Simulation summary

With r²SCAN, we obtain for PrNi$_2$ (Fd$\bar{3}$m, no. 227) a centroid of the Pr-projected phonon DOS of 104 cm⁻¹ and a centroid of the Ni-projected phonon DOS of 154 cm⁻¹.
With r²SCAN, we obtain for CaN$_2$ (I4/mmm, no. 139) an average phonon frequency of 369 cm⁻¹, a Debye temperature θ$_D$ from the average phonon frequency of 708 K, a widest gap in the phonon density of states of 972 cm⁻¹, a zero-point energy (ZPE) of 68.6 meV/atom and a specific heat c$_v$ at 298 K of 0.876 J/(g K).
Calculations on TiAu$_4$ (I4/m, no. 87) with r²SCAN yield a centroid of the Ti-projected phonon DOS of 194 cm⁻¹ and a centroid of the Au-projected phonon DOS of 95 cm⁻¹.
Calculations on FeTa$_2$S$_6$ (Cm, no. 8) with r²SCAN+rVV10 yield a centroid of the Fe-projected phonon DOS of 265 cm⁻¹, a centroid of the Ta-projected phonon DOS of 153 cm⁻¹ and a centroid of the S-projected phonon DOS of 304 cm⁻¹.
Calculations on HfAl$_4$C$_4$ (P$\bar{3}$m1, no. 164) with r²SCAN yield an average phonon frequency of 446 cm⁻¹, a Debye temperature θ$_D$ from the average phonon frequency of 857 K, a widest gap in the phonon density of states of 20 cm⁻¹, a zero-point energy (ZPE) of 83.0 meV/atom and a specific heat c$_v$ at 298 K of 0.456 J/(g K).
Calculations on Ca$_2$ZnN$_2$ (I4/mmm, no. 139) with r²SCAN yield a centroid of the Ca-projected phonon DOS of 215 cm⁻¹, a centroid of the Zn-projected phonon DOS of 186 cm⁻¹ and a centroid of the N-projected phonon DOS of 425 cm⁻¹.
Calculations on P$_2$Se (P2$_1$/m, no. 11) with r²SCAN+rVV10 yield a centroid of the P-projected phonon DOS of 286 cm⁻¹ and a centroid of the Se-projected phonon DOS of 136 cm⁻¹.
With r²SCAN, we obtain for Ba6Re2ON6 (R-3) a centroid of the Ba-projected phonon DOS of 87 cm⁻¹, a centroid of the Re-projected phonon DOS of 144 cm⁻¹, a centroid of the O-projected phonon DOS of 237 cm⁻¹ and a centroid of the N-projected phonon DOS of 382 cm⁻¹.
Calculations on Ca$_2$PF (Pmmn, no. 59) with r²SCAN yield a centroid of the Ca-projected phonon DOS of 189 cm⁻¹, a centroid of the P-projected phonon DOS of 221 cm⁻¹ and a centroid of the F-projected phonon DOS of 241 cm⁻¹.
Calculations on MgHfO3 (R3c) with r²SCAN yield a centroid of the Mg-projected phonon DOS of 325 cm⁻¹, a centroid of the Hf-projected phonon DOS of 163 cm⁻¹ and a centroid of the O-projected phonon DOS of 450 cm⁻¹.
Calculations on Y$_2$CrVO$_8$ (F222, no. 22) with r²SCAN+U yield a centroid of the Y-projected phonon DOS of 181 cm⁻¹, a centroid of the Cr-projected phonon DOS of 401 cm⁻¹, a centroid of the V-projected phonon DOS of 431 cm⁻¹ and a centroid of the O-projected phonon DOS of 429 cm⁻¹.
With r²SCAN, we obtain for ordered Zr$_{0.5}$Ti$_{0.5}$N (R$\bar{3}$m, no. 166) a centroid of the Zr-projected phonon DOS of 202 cm⁻¹, a centroid of the Ti-projected phonon DOS of 223 cm⁻¹ and a centroid of the N-projected phonon DOS of 497 cm⁻¹.
Calculations on Ag$_2$HgGeTe$_2$Se$_2$ (C2, no. 5) with r²SCAN+rVV10 yield a centroid of the Ag-projected phonon DOS of 77 cm⁻¹, a centroid of the Hg-projected phonon DOS of 54 cm⁻¹, a centroid of the Ge-projected phonon DOS of 182 cm⁻¹, a centroid of the Te-projected phonon DOS of 108 cm⁻¹ and a centroid of the Se-projected phonon DOS of 143 cm⁻¹.
Calculations on ordered W$_{0.5}$Mo$_{0.5}$Te$_{1.5}$Se$_{0.5}$ (P$\bar{6}$m2, no. 187) with r²SCAN+rVV10 yield a centroid of the W-projected phonon DOS of 150 cm⁻¹, a centroid of the Mo-projected phonon DOS of 211 cm⁻¹, a centroid of the Te-projected phonon DOS of 142 cm⁻¹ and a centroid of the Se-projected phonon DOS of 186 cm⁻¹.
Calculations on Mg$_3$Nb$_2$O$_8$ (Cmce, no. 64) with r²SCAN yield a centroid of the Mg-projected phonon DOS of 317 cm⁻¹, a centroid of the Nb-projected phonon DOS of 275 cm⁻¹ and a centroid of the O-projected phonon DOS of 451 cm⁻¹.
With r²SCAN, we obtain for NdPd3S4 (Pm-3n) a centroid of the Nd-projected phonon DOS of 91 cm⁻¹, a centroid of the Pd-projected phonon DOS of 130 cm⁻¹ and a centroid of the S-projected phonon DOS of 271 cm⁻¹.